PBEsol run on Al2AsIn2PSb2 (Cmm2) finished: longitudinal sound velocity vl (polycrystalline) = 4.481 km/s, transverse elastic wave velocity in the polycrystal = 2.449 km/s, Debye temperature from elastic wave velocities = 268.7 K
r²SCAN+rVV10 run on RuWO5 (Amm2), Se substituting for O (next to 2 Ru and 1 W), 1 in 20 (remark: doubtful: the cells may differ in a second way, such as a distortion that only some of them made, so their differences needn't come from the stated change) finished: near-Fermi-level density of states (DOS, window half-width ≈ 0.4 eV) = 0.220 states/eV per atom
rev-vdW-DF2 run on fergusonite LuNbO4, (010) surface, 10.8 Å thick finished: E_vac − E_VBM = 7.39 eV
r²SCAN run on Na3LiO4 (Amm2) finished: average volume per atom = 13.3 Å³/atom
r²SCAN run on A15 AuNb3 finished: cell parameter a = 5.213 Å, density = 11.15 g/cm^3, mean nearest-neighbour (NN) spacing = 2.684 Å, mean interatomic distance between niobium and its 14 nearest neighbouring atoms = 3.029 Å; vs expt.: a = 5.202 Å (A15)
r²SCAN run on Al4Ba2CuGa3 (C222), Pb on the Ga site (Pb(Ga)) (5-fold site), 1 out of 9 finished: substitutional energy = 0.45 eV
r²SCAN run on AuCaGeLa (F-43m) finished: near-Fermi-level density of states (DOS, window half-width ≈ 0.4 eV) = 0.263 states/eV per atom
PBEsol run on GeTaV (P-62m) finished: total magnetic moment per atom = 0.33 μ_B/atom